Simulation summary

compound	symmetry	case	theory	density of states within about 0.2 eV of the Fermi level [states/eV per atom]
Ir$_{3}$Ni(110) slab	P4/mmm, no. 123	film thickness 3.8 Å	GGA-PBEsol	1.843
Mo$_{4}$BSi(101) slab	P4/mcc, no. 124	film thickness 5.5 Å	HSE06 hybrid DFT	0.412